Simulation summary

Q: What does DFT (r2SCAN) give for the (1 0 0) surface of LaNi₂Si₂ (No. 129) (4.0 Å film)?
A: The surface formation energy is 1.5 J m-2.

Q: What does PET-MAD-S 1.6 (machine-learned potential) give for the (1 0 0) surface of Ga₂LaPdSi (No. 44) (4.2 Å film)?
A: The surface formation energy is 1.1 J m-2.

Q: What does optB88-vdW give for the (1 1 0) surface of C₂HfNTi₂ (No. 107) (8.8 Å film) (remark: doubtful: it includes the strain energy of another functional's geometry)?
A: The surface formation energy is 1.7 J m-2.

Task: estimate the HISS result for the (100) surface of Y2Al3Si2 (C2/m) (9.9 Å film) (remark: doubtful: it includes the strain energy of another functional's geometry).
Answer: surface formation energy 1.4 J m-2

Task: estimate the DFT (r2SCAN) result for the (010) surface of Y6P5As (C2/m) (6.0 Å film).
Answer: surface formation energy 1.7 J m-2

Task: estimate the DFT (LDA) result for the (1 0 1) surface of Nb₂RuTa₂ (No. 139) (9.4 Å film) (remark: doubtful: it includes the strain energy of another functional's geometry).
Answer: surface formation energy 3.1 J m-2

Task: estimate the DFT (r2SCAN) result for the (0 1 0) surface of AgCu₉ (No. 12) (7.2 Å film).
Answer: surface formation energy 1.6 J m-2

Task: estimate the DFT (PBEsol) result for the (1 0 0) surface of Mg₂PRu₂ (No. 127) (9.0 Å film).
Answer: surface formation energy 2.0 J m-2

Task: estimate the r2SCAN+D3(BJ)-ATM result for the (101̄0) surface of Ga₃Mg₃PdPt₂ (No. 189) (6.0 Å film) (remark: doubtful: it includes the strain energy of another functional's geometry).
Answer: surface formation energy 1.5 J m-2

Task: estimate the MS-B86bl result for the (1 1 0) surface of ordered MgSe₀.₅Te₀.₅ (No. 122) (17.5 Å film) (remark: doubtful: it includes the strain energy of another functional's geometry).
Answer: surface formation energy 0.4 J m-2

Task: estimate the DFT (PBEsol) result for the (1 0 0) surface of Mg₂O₃Zn (No. 36) (4.9 Å film).
Answer: surface formation energy 1.5 J m-2

Q: What does PET-OMat-S (machine-learned potential) give for the (0 0 1) surface of NTi₂Zn (No. 63) (6.2 Å film)?
A: The surface formation energy is 1.7 J m-2.

Task: estimate the PET-MAD-S 1.6 (machine-learned potential) result for the (110) surface of Zr2MoRh (Fm-3m) (9.2 Å film).
Answer: surface formation energy 2.4 J m-2

Q: What does hybrid DFT (HSE06) give for the (112̄0) surface of ordered CrTa₀.₅Nb₀.₅C₂ (No. 166) (7.7 Å film) (remark: doubtful: it includes the strain energy of another functional's geometry)?
A: The surface formation energy is 3.6 J m-2.

Task: estimate the DFT (LDA) result for the (112̄0) surface of Ca₂CuNi (No. 160) (8.1 Å film) (remark: doubtful: it includes the strain energy of another functional's geometry).
Answer: surface formation energy 1.0 J m-2

Task: estimate the DFT (PBEsol) result for the (0001) surface of hexagonal close-packed elemental tin (10.7 Å film).
Answer: surface formation energy 0.4 J m-2
Measurements on Sn (I41/amd) find a mean surface energy of 0.68 J/m² (at the melting point).

Task: estimate the optB88-vdW result for the (1 0 0) surface of CuRh₃ (No. 139) (3.7 Å film) (remark: doubtful: it includes the strain energy of another functional's geometry).
Answer: surface formation energy 2.3 J m-2

Task: estimate the PET-OMat-S (machine-learned potential) result for the (010) surface of YMoN3 (Ama2) (14.4 Å film).
Answer: surface formation energy 0.9 J m-2

Task: estimate the hybrid DFT (HSE06) result for the (1 0 0) surface of Pd₆SiZn (No. 139) (8.1 Å film) (remark: doubtful: it includes the strain energy of another functional's geometry).
Answer: surface formation energy 1.3 J m-2

Q: What does HISS give for the (010) surface of Zr2CrN3 (Immm) (6.7 Å film) (remark: doubtful: it includes the strain energy of another functional's geometry)?
A: The surface formation energy is 1.2 J m-2.

Q: What does r2SCAN+rVV10 give for the (100) surface of PtNi2 (C2/m) (15.4 Å film) (remark: doubtful: it includes the strain energy of another functional's geometry)?
A: The surface formation energy is 2.6 J m-2.

Q: What does PET-OMat-S (machine-learned potential) give for the (1 0 0) surface of ordered In₀.₄Al₀.₆N (No. 5) (3.6 Å film)?
A: The surface formation energy is 1.9 J m-2.

Q: What does r2SCAN+D3(BJ) give for the (112̄0) surface of Pt₂RhRu₃ (No. 156) (8.1 Å film)?
A: The surface formation energy is 3.4 J m-2.

Q: What does DFT (r2SCAN) give for the (1 1 0) surface of NbTaVW (No. 216) (11.2 Å film)?
A: The surface formation energy is 2.7 J m-2.